Calculations on the reaction SiH2Cl* + H* → SiH2* + HCl(g) (elimination from an adsorbed fragment; the group's Cl leaves with the other site's H, and its Si atom bonds to that site) at two neighbouring rebonded atoms at a step's foot (Si-SiH2Cl and Si-H) on Si(001)-(2×1) with SB steps having rebonded edges and H passivation away from the reaction site (periodic surface cell, 4.73 nm²) with rev-vdW-DF2//r2SCAN+rVV10 (remark: not checked against measurements) yield an activation energy of 2.62 eV and a backward barrier from the adsorbed products of 0.90 eV.